At the r2SCAN meta-GGA level, YFe2Si2 [I4/mmm] shows a shear elastic modulus of 72.8 GPa and an E of 184 GPa.